Relaxed structures from a DFT study of the reaction SiH3Cl(g) → SiH2Cl* + H* (dissociative adsorption) at the two atoms of one dimer (bare Ge and bare Ge) on otherwise Cl-covered Ge(001)-2×1

They can include metastable forms and reference structures, such as a clean host or a free molecule. Learned potentials proposed many of the starting structures, and made any amorphous part.

A slab (Cl15Ge112H35Si), relaxed in r2SCAN+rVV10 with the first 64 atoms held:
163
Lattice="16.001 0 0 0 16.001 0 0 0 27.5" pbc="T T F"
H 2 0.829 6
H 6 0.829 6
H 10.001 0.829 6
H 14.001 0.829 6
H 2 3.171 6
H 6 3.171 6
H 10.001 3.171 6
H 14.001 3.171 6
H 2 4.829 6
H 6 4.829 6
H 10.001 4.829 6
H 14.001 4.829 6
H 2 7.171 6
H 6 7.171 6
H 10.001 7.171 6
H 14.001 7.171 6
H 2 8.83 6
H 6 8.83 6
H 10.001 8.83 6
H 14.001 8.83 6
H 2 11.172 6
H 6 11.172 6
H 10.001 11.172 6
H 14.001 11.172 6
H 2 12.83 6
H 6 12.83 6
H 10.001 12.83 6
H 14.001 12.83 6
H 2 15.172 6
H 6 15.172 6
H 10.001 15.172 6
H 14.001 15.172 6
Ge 2 2 7
Ge 6 2 7
Ge 10.001 2 7
Ge 14.001 2 7
Ge 2 6 7
Ge 6 6 7
Ge 10.001 6 7
Ge 14.001 6 7
Ge 2 10.001 7
Ge 6 10.001 7
Ge 10.001 10.001 7
Ge 14.001 10.001 7
Ge 2 14.001 7
Ge 6 14.001 7
Ge 10.001 14.001 7
Ge 14.001 14.001 7
Ge 0 2 8.414
Ge 4 2 8.414
Ge 8.001 2 8.414
Ge 12.001 2 8.414
Ge 0 6 8.414
Ge 4 6 8.414
Ge 8.001 6 8.414
Ge 12.001 6 8.414
Ge 0 10.001 8.414
Ge 4 10.001 8.414
Ge 8.001 10.001 8.414
Ge 12.001 10.001 8.414
Ge 0 14.001 8.414
Ge 4 14.001 8.414
Ge 8.001 14.001 8.414
Ge 12.001 14.001 8.414
Ge 4.029 0 9.824
Ge 7.978 0 9.825
Ge 12.028 -0.001 9.824
Ge 15.974 0 9.822
Ge 4.027 4 9.823
Ge 7.979 4.001 9.824
Ge 12.028 4 9.825
Ge 15.963 4.003 9.828
Ge 4.023 8 9.819
Ge 7.978 8 9.816
Ge 12.035 8 9.821
Ge 15.967 8.001 9.82
Ge 4.026 12.001 9.823
Ge 7.978 12.001 9.824
Ge 12.028 12 9.825
Ge 15.963 11.999 9.827
Ge 10.003 7.998 11.147
Ge 2.001 0.001 11.16
Ge 1.997 3.999 11.156
Ge 10.004 4 11.168
Ge 1.995 8.001 11.152
Ge 1.995 12.004 11.155
Ge 10.003 11.998 11.168
Ge 10.003 15.999 11.168
Ge 6.004 0 11.31
Ge 14.003 0 11.309
Ge 6.004 3.998 11.306
Ge 13.992 4.015 11.326
Ge 6.001 8 11.291
Ge 14.004 8 11.316
Ge 6.004 12.004 11.305
Ge 13.992 11.986 11.325
Ge 2 2.002 12.536
Ge 10.007 1.999 12.544
Ge 1.992 6.002 12.528
Ge 10.036 6.011 12.535
Ge 1.99 10.003 12.526
Ge 10.036 9.986 12.533
Ge 1.999 14.001 12.536
Ge 10.004 13.998 12.546
Ge 6.002 6.008 12.75
Ge 6.001 9.993 12.747
Ge 6.005 2.001 12.767
Ge 13.997 2.001 12.764
Ge 13.956 6.016 12.793
Ge 13.955 9.985 12.792
Ge 6.005 14 12.768
Ge 13.996 14 12.763
Ge 0.087 2.001 14.077
Ge 3.914 1.999 14.078
Ge 8.092 2.001 14.086
Ge 11.918 2.011 14.092
Ge 0.077 6.002 14.069
Ge 3.912 5.998 14.061
Ge 8.095 6.003 14.057
Ge 11.881 6.169 14.149
Ge 11.881 9.831 14.147
Ge 0.075 10 14.068
Ge 3.91 10.009 14.057
Ge 8.093 9.995 14.053
Ge 0.086 14 14.077
Ge 3.912 14.003 14.077
Ge 8.09 13.994 14.092
Ge 11.917 13.988 14.091
Ge 9.01 8 15.145
Ge 0.737 0 15.331
Ge 3.258 0.001 15.334
Ge 11.271 -0.001 15.341
Ge 0.738 4.006 15.328
Ge 3.26 4.004 15.325
Ge 8.788 4.012 15.301
Ge 11.309 4.066 15.286
Ge 0.739 8.001 15.323
Ge 3.265 8.006 15.3
Ge 11.306 11.934 15.286
Ge 0.736 11.995 15.327
Ge 3.258 12.001 15.325
Ge 8.784 11.979 15.305
Ge 8.747 15.999 15.34
Ge 11.49 8.001 15.866
H 7.954 8.007 16.7
Cl 4.015 4.033 17.346
Cl 8.054 4.086 17.34
Cl 11.974 4.064 17.344
Cl 4.09 8.031 17.312
Cl 15.994 8.001 17.347
Cl 8.041 11.861 17.338
Cl 11.981 11.939 17.341
Cl 4.005 11.984 17.347
Cl 0.004 -0.001 17.354
Cl 3.991 0.004 17.358
Cl 11.996 0 17.368
Cl 0.013 4.003 17.356
Cl 0.015 11.997 17.356
Cl 8.006 15.997 17.362
Si 7.616 7.827 18.208
H 6.724 6.661 18.279
H 7.035 9.113 18.624
Cl 9.392 7.475 19.114

A slab (Cl15Ge112H35Si), relaxed in r2SCAN+rVV10 with the first 64 atoms held:
163
Lattice="16.001 0 0 0 16.001 0 0 0 27.5" pbc="T T F"
H 2 0.829 6
H 6 0.829 6
H 10.001 0.829 6
H 14.001 0.829 6
H 2 3.171 6
H 6 3.171 6
H 10.001 3.171 6
H 14.001 3.171 6
H 2 4.829 6
H 6 4.829 6
H 10.001 4.829 6
H 14.001 4.829 6
H 2 7.171 6
H 6 7.171 6
H 10.001 7.171 6
H 14.001 7.171 6
H 2 8.83 6
H 6 8.83 6
H 10.001 8.83 6
H 14.001 8.83 6
H 2 11.172 6
H 6 11.172 6
H 10.001 11.172 6
H 14.001 11.172 6
H 2 12.83 6
H 6 12.83 6
H 10.001 12.83 6
H 14.001 12.83 6
H 2 15.172 6
H 6 15.172 6
H 10.001 15.172 6
H 14.001 15.172 6
Ge 2 2 7
Ge 6 2 7
Ge 10.001 2 7
Ge 14.001 2 7
Ge 2 6 7
Ge 6 6 7
Ge 10.001 6 7
Ge 14.001 6 7
Ge 2 10.001 7
Ge 6 10.001 7
Ge 10.001 10.001 7
Ge 14.001 10.001 7
Ge 2 14.001 7
Ge 6 14.001 7
Ge 10.001 14.001 7
Ge 14.001 14.001 7
Ge 0 2 8.414
Ge 4 2 8.414
Ge 8.001 2 8.414
Ge 12.001 2 8.414
Ge 0 6 8.414
Ge 4 6 8.414
Ge 8.001 6 8.414
Ge 12.001 6 8.414
Ge 0 10.001 8.414
Ge 4 10.001 8.414
Ge 8.001 10.001 8.414
Ge 12.001 10.001 8.414
Ge 0 14.001 8.414
Ge 4 14.001 8.414
Ge 8.001 14.001 8.414
Ge 12.001 14.001 8.414
Ge 4.029 0 9.823
Ge 7.978 0 9.823
Ge 12.032 0 9.821
Ge 15.975 0 9.822
Ge 4.027 4 9.823
Ge 7.978 4.001 9.825
Ge 12.026 4 9.825
Ge 15.963 4.002 9.826
Ge 4.023 8 9.82
Ge 7.976 8.001 9.817
Ge 12.032 8.001 9.823
Ge 15.967 8.001 9.82
Ge 4.028 12 9.823
Ge 7.978 12 9.826
Ge 12.027 12 9.825
Ge 15.965 11.999 9.827
Ge 10.007 0.004 11.16
Ge 1.996 3.996 11.154
Ge 10.003 4.006 11.169
Ge 1.995 7.999 11.153
Ge 10 8.003 11.153
Ge 1.998 12 11.157
Ge 10.004 11.998 11.171
Ge 2.002 15.999 11.16
Ge 6.003 0.001 11.307
Ge 14.005 0.001 11.308
Ge 6.003 3.999 11.308
Ge 13.99 4.013 11.323
Ge 6 8.001 11.296
Ge 14.003 7.999 11.314
Ge 6.003 12 11.309
Ge 13.992 11.987 11.322
Ge 1.999 1.998 12.535
Ge 10.008 2.001 12.539
Ge 1.99 5.997 12.526
Ge 10.032 6.017 12.541
Ge 1.992 9.997 12.53
Ge 10.029 9.989 12.546
Ge 2.001 13.998 12.537
Ge 10.012 14.006 12.535
Ge 6.003 2 12.766
Ge 13.997 2.001 12.762
Ge 5.997 6.009 12.755
Ge 13.953 6.012 12.788
Ge 5.998 9.991 12.759
Ge 13.955 9.987 12.786
Ge 6.002 14.001 12.763
Ge 13.999 14.001 12.761
Ge 0.086 1.999 14.076
Ge 3.912 1.998 14.078
Ge 8.092 2.002 14.078
Ge 11.917 2.012 14.088
Ge 0.071 5.996 14.061
Ge 3.904 5.995 14.065
Ge 8.091 6.001 14.064
Ge 11.883 6.167 14.148
Ge 11.886 9.832 14.147
Ge 0.072 10 14.063
Ge 3.907 9.997 14.071
Ge 8.089 9.995 14.076
Ge 0.088 13.998 14.077
Ge 3.914 14.001 14.08
Ge 8.094 14.007 14.07
Ge 11.92 13.994 14.087
Ge 9.015 7.994 15.16
Ge 0.737 -0.001 15.331
Ge 3.258 -0.001 15.335
Ge 8.746 0.002 15.332
Ge 11.269 0.002 15.339
Ge 0.734 4.004 15.326
Ge 3.256 4 15.328
Ge 8.783 4.007 15.305
Ge 11.304 4.064 15.286
Ge 0.72 7.997 15.313
Ge 3.242 7.993 15.314
Ge 11.313 11.938 15.278
Ge 0.735 11.992 15.328
Ge 3.258 11.996 15.326
Ge 8.794 12.004 15.286
Ge 11.498 8 15.861
H 8.024 7.92 16.743
Cl 4.001 4.011 17.349
Cl 8.032 4.073 17.331
Cl 11.981 4.055 17.34
Cl 4.004 7.95 17.342
Cl 15.957 7.996 17.33
Cl 11.962 11.945 17.343
Cl 4.016 11.967 17.347
Cl 8.072 12.007 17.336
Cl 7.995 0.004 17.35
Cl 11.991 -0.001 17.366
Cl 0.006 4.004 17.352
Cl 0.007 11.993 17.354
Cl 0.001 15.998 17.353
Cl 3.991 15.999 17.359
H 6.588 9.462 17.907
Si 7.715 8.549 18.139
H 8.982 9.163 18.571
Cl 7.197 6.996 19.322

A slab (Cl15Ge112H35Si), relaxed in r2SCAN+rVV10 with the first 64 atoms held:
163
Lattice="16.001 0 0 0 16.001 0 0 0 27.5" pbc="T T F"
H 2 0.829 6
H 6 0.829 6
H 10.001 0.829 6
H 14.001 0.829 6
H 2 3.171 6
H 6 3.171 6
H 10.001 3.171 6
H 14.001 3.171 6
H 2 4.829 6
H 6 4.829 6
H 10.001 4.829 6
H 14.001 4.829 6
H 2 7.171 6
H 6 7.171 6
H 10.001 7.171 6
H 14.001 7.171 6
H 2 8.83 6
H 6 8.83 6
H 10.001 8.83 6
H 14.001 8.83 6
H 2 11.172 6
H 6 11.172 6
H 10.001 11.172 6
H 14.001 11.172 6
H 2 12.83 6
H 6 12.83 6
H 10.001 12.83 6
H 14.001 12.83 6
H 2 15.172 6
H 6 15.172 6
H 10.001 15.172 6
H 14.001 15.172 6
Ge 2 2 7
Ge 6 2 7
Ge 10.001 2 7
Ge 14.001 2 7
Ge 2 6 7
Ge 6 6 7
Ge 10.001 6 7
Ge 14.001 6 7
Ge 2 10.001 7
Ge 6 10.001 7
Ge 10.001 10.001 7
Ge 14.001 10.001 7
Ge 2 14.001 7
Ge 6 14.001 7
Ge 10.001 14.001 7
Ge 14.001 14.001 7
Ge 0 2 8.414
Ge 4 2 8.414
Ge 8.001 2 8.414
Ge 12.001 2 8.414
Ge 0 6 8.414
Ge 4 6 8.414
Ge 8.001 6 8.414
Ge 12.001 6 8.414
Ge 0 10.001 8.414
Ge 4 10.001 8.414
Ge 8.001 10.001 8.414
Ge 12.001 10.001 8.414
Ge 0 14.001 8.414
Ge 4 14.001 8.414
Ge 8.001 14.001 8.414
Ge 12.001 14.001 8.414
Ge 4.029 0 9.824
Ge 7.978 0 9.826
Ge 12.027 0 9.825
Ge 15.973 0 9.823
Ge 4.027 4.001 9.823
Ge 7.976 4 9.823
Ge 12.029 3.999 9.823
Ge 15.966 4.002 9.826
Ge 4.023 8 9.819
Ge 7.977 8.001 9.816
Ge 12.036 8 9.82
Ge 15.969 8.001 9.82
Ge 4.027 12 9.823
Ge 7.976 12.001 9.824
Ge 12.03 12.001 9.823
Ge 15.966 12 9.826
Ge 10.004 8.001 11.145
Ge 2 0 11.159
Ge 10.003 0.001 11.172
Ge 1.997 3.999 11.156
Ge 10.003 3.998 11.163
Ge 1.996 8 11.154
Ge 1.997 12.002 11.156
Ge 10.004 12.004 11.162
Ge 6.004 0.001 11.311
Ge 14.001 -0.001 11.311
Ge 6.004 3.999 11.309
Ge 13.994 4.011 11.321
Ge 6 8 11.293
Ge 14.005 8 11.314
Ge 6.004 12.002 11.308
Ge 13.994 11.989 11.322
Ge 1.999 2 12.534
Ge 10.005 2.003 12.549
Ge 1.994 6 12.529
Ge 10.035 6.008 12.526
Ge 1.994 10 12.529
Ge 10.037 9.994 12.526
Ge 2 14 12.534
Ge 10.006 13.999 12.547
Ge 6.003 2.002 12.77
Ge 13.998 2.001 12.765
Ge 5.998 6.011 12.755
Ge 13.965 6.01 12.783
Ge 5.997 9.991 12.753
Ge 13.965 9.99 12.785
Ge 6.002 14 12.768
Ge 13.997 13.999 12.765
Ge 8.099 10.003 14.05
Ge 0.088 2 14.076
Ge 3.911 2 14.077
Ge 8.089 2.005 14.093
Ge 11.918 2.012 14.095
Ge 0.078 6.002 14.067
Ge 3.909 6 14.068
Ge 8.099 6 14.054
Ge 11.89 6.152 14.127
Ge 11.889 9.847 14.13
Ge 0.078 9.998 14.067
Ge 3.909 10.002 14.069
Ge 0.088 14 14.076
Ge 3.911 14.002 14.078
Ge 8.089 13.999 14.087
Ge 11.917 13.988 14.097
Ge 9.039 8.002 15.111
Ge 0.738 0 15.331
Ge 3.259 0.001 15.333
Ge 8.747 0 15.341
Ge 11.27 0 15.342
Ge 0.736 4.005 15.325
Ge 3.258 4.002 15.327
Ge 8.782 4.017 15.312
Ge 11.304 4.066 15.291
Ge 0.737 8 15.325
Ge 3.262 8.001 15.32
Ge 11.298 11.934 15.292
Ge 0.736 11.995 15.325
Ge 3.258 12 15.328
Ge 8.775 11.987 15.306
Ge 11.511 7.997 15.806
H 8.159 8.013 16.749
Cl 0.002 4.003 17.349
Cl 4 4.01 17.35
Cl 8.021 4.145 17.338
Cl 11.971 4.084 17.349
Cl 4.07 7.999 17.323
Cl 15.977 8 17.343
Cl 7.995 11.878 17.327
Cl 0 11.997 17.349
Cl 0.002 -0.001 17.354
Cl 3.999 0 17.354
Cl 11.992 0 17.37
Cl 11.956 11.913 17.355
Cl 3.999 11.989 17.351
Cl 8.012 15.999 17.366
Si 8.799 8.13 18.172
H 9.632 9.343 18.157
H 9.519 6.863 18.381
Cl 7.199 8.317 19.394
